RPBE on r²SCAN geometries gives one impact of a neutral 4 eV Xe atom on bare Pt(111) (incident at 45° from the normal, on a line that passes 1.72 Å from Pt at the top and 1.99 Å from Pt at the top, slab at 0 K, at the moment of the greatest force on the projectile) (remark: not checked against measurements; one trajectory, not a mean) a potential energy (relative to the slab at rest and the projectile far away) of 2.11 eV.
r²SCAN ΔSCF gives Al incorporated on the B sublattice in hexagonal BN (at the measured lattice, charge 0, atom: B with 3 N at 1.43 to 1.50 Å, 2.7 Å from the defect) (remark: such values missed their lab check, which had only other elements) a core-level B 1s binding-energy shift (relative to the perfect crystal) of 0.74 eV, an initial-state part of the B 1s shift (relative to the perfect crystal) of 0.81 eV and a final-state (screening) part of the B 1s shift (relative to the perfect crystal) of -0.07 eV.
r²SCAN+rVV10 gives the band of the O-H stretch of hydrogen-bonded OH bonded to two Al (the 2nd highest in wavenumber of 3 such; 3 modes per cell) at the reacting site after the step O-H* + MoF6 → O-MoF5* + HF on hydroxylated (0001) surface of α-Al2O3 at a bridging OH coverage of 15.3 nm⁻² (cell area 1.4 nm²) (remark: the product may have lower forms) a mean length of the stretching bonds of 0.962 Å, a Cartesian force constant between the bond's two atoms (along the bond) of 48.6 eV/Å² and a hydrogen-bond length from H to F of 1.92 Å.
r²SCAN+rVV10//rev-vdW-DF2 predicts that dissociation of adsorbed TiCl4 into TiCl3* and Cl* on Si-terminated C54 TiSi2(111) (remark: this method puts whole depositions too far uphill) has a reaction energy (each species adsorbed separately) of -0.07 eV.
transition-state theory on ωB97M-V//r²SCAN+rVV10 gives the etch step (*Si)2(*SiH)SiH + HF(g) + H2O(g) → (*Si)(*SiH)SiHF + *SiH + H2O(g) (HF breaking the Si-Si back bond, with H2O as the proton's relay) on Si(100)(2×1)-H, one H atop each dimer atom (1.18 nm² surface cell) (remark: r2SCAN+rVV10 missed its lab check on barriers) a log10 of the rate constant of crossing the barrier in s⁻¹ (from the adsorbed state, 25 °C) of -17.2, a log10 of the rate constant of crossing the barrier in s⁻¹ (from the adsorbed state, 250 °C) of -5.2 and a log10 of the rate constant of crossing the barrier in s⁻¹ (from the adsorbed state, 600 °C) of 1.2.
r²SCAN+rVV10 predicts that the reaction O-H* + O-SiH3* → (O)2SiH2* + H2 (later ligand exchange; following O-H* + SiH3(NiPr2) → O-SiH3* + HNiPr2; the grafted Si is bonded to one O of the surface) on amorphous SiO2 with 4.1×10¹⁴ OH/cm² (1.45 nm² surface cell) (remark: one patch of a glass that a learned potential made) has a length of the new Si-O bond in the product of 1.65 Å and a length of the new H-O bond in the product of 0.96 Å.
r²SCAN+rVV10//rev-vdW-DF2 predicts that the surface step SiFN(CH3)2(ads) → SiN(CH3)2(ads) + F(ads) on CsCl-structured RuSi(110) with mixed Ru/Si termination (remark: the same calculation in rev-vdW-DF2 missed its lab check) has an activation barrier from the adsorbed reactant of 0.96 eV.
PBE0-D3(BJ)//ωB97X-D3(BJ) predicts that gaseous FeI (name: iron monoiodide) (remark: not checked against measurements; probably a little low, as the bonds to iodine come out too short) has an anion vertical detachment energy of 1.69 eV.
r²SCAN on r²SCAN+rVV10 geometries predicts that a surface Si atom (bonded to 3 N, and to O of the adsorbate; 0.2 Å below the adsorbate-free surface's top heavy atom) beside reacted EtOH (split into C2H5O (on Si) and H (on N)) on clean β-Si3N4(0001) surface (coverage 0.67 × 10¹⁴ cm⁻²) (remark: the surface is metastable, as it has a lower form; other products may be lower) has a Bader charge of Si (ground state) of 3.12 e and a Bader charge of Si (with the core hole, counting its charge) of 3.14 e.
PBEsol + a wind-force scattering model gives the vacancy-mediated Si self-diffusion jump in HfSi (Pnma, orthorhombic) (d = 3.77 Å, Δ(x, y, z) = (0, 1, 0) in fractional coordinates) (remark: the same calculation in r2SCAN missed its lab check; its sign is often wrong in transition metals) an electron-wind coefficient K, the wind's effective charge times the resistivity (negative if pushed along the electron flow) (current along the jump) of 265 μΩ cm.
optB88-vdW on rev-vdW-DF2 geometries predicts that an ordered monolayer of the phosphonic acid C10H6F17O3P (R-PO(OH)2 → RPO3H* + H*, R = 1H,1H,2H,2H-perfluorodecyl, H* on a surface anion) on bare (111)-oriented Cu2O surface (3.23 × 10¹⁴ molecules/cm², 1 per cell) (remark: this kind of calculation missed its lab check; such changes were mostly too negative; a non-stoichiometric surface may be more stable; includes a rearrangement of the surface) has a change in work function on coating (the step in the vacuum level, with no band bending) of 0.27 eV.
r²SCAN+rVV10 predicts that SiH3(NMe2) adsorbed on fluorinated rutile TiO2(110), with 5.2 terminal F and 5.2 bridging F per nm² (0.87 intact molecules per nm²) (remark: the gap nearly closes, so it's sensitive to the cell and method; the surface is metastable, as it has a lower form; at best metastable, as a reacted form is lower in r2SCAN+rVV10) has a shortest nonbonded distance from adsorbate Si to surface F of 3.04 Å, a largest change in Si-N bond length on adsorption of 0.033 Å and a largest change in Si-H bond length on adsorption of -0.018 Å.
PBE0-D3(BJ)/SMD//B3LYP-D4 predicts that the aqueous reaction HF + Si(NH2)3(N(SiH3)2) → SiF(NH2)3 + SiH3(NHSiH3) (undissociated molecules at 1 mol/L in pure water, no explicit solvent) (remark: checked against only a few measurements; the continuum hydrates HF too weakly) has a Gibbs energy of reaction at 25 °C of -80.4 kJ/mol.
r²SCAN+rVV10//rev-vdW-DF2 predicts that NH2 adsorbed on Ir(211) (remark: the same calculation in rev-vdW-DF2 missed its lab check) has a formation energy (against NH3(g) and H2(g)) of -1.43 eV.
ωB97M-V without VV10//ωB97X-D3(BJ) predicts that gaseous CuCl(CNMe) (name: chloro(methyl isocyanide)copper) (remark: not checked against measurements) has a mean static electronic polarizability of 10.8 Å³.
B3LYP-D4/C-PCM predicts that the first transition state in the aqueous cleavage of the Si-O bond of Si(OH)2F-OSi(OH)3 (a cluster model of SiO2) by water (helped by H2PO4⁻) (3 further explicit waters, etchant at 1 mol/L, associative path; at this point: Si-O forms) has a Si-O distance (bond to the leaving group) of 1.623 Å, a magnitude of the imaginary frequency of 131 cm-1, a Si-O distance (forming bond) of 2.201 Å and an angle between the forming bond and the bond to the leaving group of 85 degrees.
transition-state theory on CCSD(T)//PBE0-D3(BJ) gives the gas-phase reaction SiMe3(NMe2) + NH3 → SiMe3(NH2) + HNMe2 (remark: not checked against measurements; the barrier from the reactants' complex may be much higher) a log10 of the rate per molecule in s⁻¹ under 100 Pa of the co-reactant (200 °C) of -13.6, a log10 of the rate per molecule in s⁻¹ under 100 Pa of the co-reactant (300 °C) of -10.9 and a log10 of the rate per molecule in s⁻¹ under 100 Pa of the co-reactant (400 °C) of -9.0.
PBE0-D3(BJ)//ωB97X-D3(BJ) gives dissociative electron ionisation of an isolated GeHBr2 molecule giving neutral GeHBr, Br⁺ and 2 outgoing electrons (remark: not checked against measurements) a thermochemical threshold energy at 0 K of 13.91 eV.
r²SCAN+rVV10 gives layered hexagonal (held flat) GaN with B on 2.08% of the cation sites (stress-free, one quasi-random Ga47BN48 cell) an effective coordination number of Ga of 3.4, a mean bond length of Ga of 1.924 Å, an effective coordination number of B of 3.0, a mean bond length of B of 1.525 Å, an effective coordination number of N of 3.3 and a mean bond length of N of 1.898 Å.
B2GP-PLYP-D3(BJ)//ωB97X-D3(BJ) gives Cl atom elimination from TiCl2Br2 upon gas-phase electron capture to leave the TiClBr2⁻ anion (remark: not checked against measurements) a thermochemical threshold energy at 0 K of 1.95 eV.
r²SCAN + T-matrix and Boltzmann transport gives Ca incorporated on the Si sublattice in zinc-blende GeSi (ordered host, charge-neutral defect with calcium relaxed off-center) (remark: this method missed its lab check; rough, as its electronic state depends on the k-points; the real, disordered material conducts heat much less well; rough, as an atom is too loosely held to be harmonic; sensitive to a small gap between the defect's levels) a threshold defect concentration (lowering the lattice thermal conductivity at 300 K by 10%) of 8.9e+17 cm⁻³ and a threshold defect concentration (lowering the lattice thermal conductivity at 300 K by 50%) of 1.5e+19 cm⁻³.
DFT (LDA) gives polar orthorhombic (Pca21) Hf0.5Zr0.5O2 with Sc on 3.12% of the cation sites and P on 3.12% of the cation sites (stress-free, one quasi-random Hf15Zr15ScPO64 cell) (remark: not checked against measurements) a Hill bulk modulus of 216 GPa and a Hill shear modulus of 104 GPa.
r²SCAN+rVV10//rev-vdW-DF2 gives Rh(CH3C(O)CHC(CH2)O)(C2H4)2 adsorbed on Rh(111) (remark: the same calculation in rev-vdW-DF2 missed its lab check; the slab's lower magnetic state isn't used) a formation energy (against Rh(s), CH4(g), H2O(g) and H2(g)) of 8.25 eV.
ωB97M-V//ωB97X-D3(BJ) predicts that the gas-phase dissociative ionization e⁻ + BCl2(OtBu) → BCl(OtBu)⁺ + Cl + 2 e⁻ (remark: not checked against measurements) has a thermochemical threshold energy at 0 K of 11.09 eV.
r²SCAN+rVV10 gives lead-doped Hf0.5Zr0.5O2, monoclinic P21/c polymorph, 9.38% cation-site substitution, 4.69% of O sites vacant as compensation (zero pressure, one Zr15Hf14Pb3O61 SQS) (remark: not checked against measurements) a shortest edge of the pseudocubic cell of 5.164 Å, a middle edge of the pseudocubic cell of 5.172 Å and a longest edge of the pseudocubic cell of 5.322 Å.
r²SCAN+rVV10 predicts that the reaction Si-O + H2 → Si-H + H-O of one molecule with one Si-O bond in amorphous carbon-doped silicon oxide (SiCOH) with a methyl/Si molar ratio of one third (represented by Si30C10O55H30) (attack at the Si of one SiO4 unit, 1.61 Å bond taken as typical, leaving O shared by 2 Si with a bridging angle of 142°) (remark: this method missed its lab check on reaction energies; the glass is a bond-switching model) has a free energy of reaction (each gas at 1 bar, 25 °C) of 1.86 eV, a free energy of reaction (each gas at 1 bar, 400 °C) of 2.31 eV and a free energy of reaction (each gas at 1 bar, 900 °C) of 2.91 eV.
binary-encounter-Bethe (BEB) theory on Hartree-Fock orbitals with an ωB97M-V threshold predicts that gaseous TaH2F3 (name: trifluorodihydridotantalum) (remark: not checked against measurements; Hartree-Fock's electronic state may differ from DFT's) has a total electron-impact ionization cross section at 200 eV of 6.34 Å², a total electron-impact ionization cross section at 500 eV of 4.13 Å² and a total electron-impact ionization cross section at 1000 eV of 2.62 Å².
HISS predicts that a H interstitial in HfZrO4 (Pc, monoclinic) (total magnetic moment 0 μB for q = +1 and 1 μB for q = 0) (remark: one charge is never the lowest (negative U); this method missed its lab check) has a transition level above valence band (+1/0) of 6.00 eV and a transition level below conduction band (+1/0) of 0.50 eV.
ωB97X-D3(BJ) predicts that an intermediate of the gas-phase oxidative addition Rh(EtCp) + SiH4 → RhH(EtCp)(SiH3) (triplet spin state, new bonds formed and old bonds not yet broken) has a Si-H distance (bond that the reaction breaks) of 1.81 Å, a Si-H Mayer bond order (bond that the reaction breaks) of 0.41, a Rh-Si distance (bond that the reaction forms) of 2.35 Å, a Rh-Si Mayer bond order (bond that the reaction forms) of 0.78, a Rh-H distance (bond that the reaction forms) of 1.62 Å and a Rh-H Mayer bond order (bond that the reaction forms) of 0.58.
harmonic transition-state theory on rev-vdW-DF2 gives the reaction MoO2Cl2* → MoOCl2* + O* on Mo(110) precovered with 6.2 O per nm² (1.12 nm² cell) (remark: this method missed its lab check on clean surfaces' barriers; the layer rearranges into a higher form than its reference, and a lower one may exist; an adsorbed state may be short-lived; it may split as it lands) a log10 of the forward rate constant in s⁻¹ (200 °C) of 6.4, a log10 of the forward rate constant in s⁻¹ (300 °C) of 7.5 and a log10 of the forward rate constant in s⁻¹ (400 °C) of 8.4.
LAK predicts that CaAuIn (Pnma, orthorhombic) (r2SCAN-relaxed structure, b < a < c) has a ballistic conductance per area (across the (001) plane) of 0.343 ×10¹⁵ S/m², a ballistic conductance per area (across the (100) plane) of 0.253 ×10¹⁵ S/m², a ballistic conductance per area (across the (010) plane) of 0.383 ×10¹⁵ S/m², a ballistic conductance per area (across the (110) plane) of 0.356 ×10¹⁵ S/m², a ballistic conductance per area (across the (101) plane) of 0.313 ×10¹⁵ S/m² and a ballistic conductance per area (across the (011) plane) of 0.385 ×10¹⁵ S/m².
HSE06 on r²SCAN geometries gives an O atom (neighbours Ga at 1.92 Å (which has 5 O), Zn at 1.92 Å (3 O), Zn at 1.97 Å (4 O); 3.32 Å from the defect) at an O vacancy (charge 0; the missing O was bonded to 1 In, 1 Ga and 2 Zn; nearest metals Ga at 1.8 Å, In at 2.3 Å, Zn at 2.5 Å, Zn at 2.5 Å and Zn at 3.2 Å) in amorphous InGaZnO4 (remark: such values missed their lab check; a learned potential made the glass) a quadrupole coupling C_Q of ¹⁷O of 2.94 MHz and a field-gradient asymmetry η of 0.80.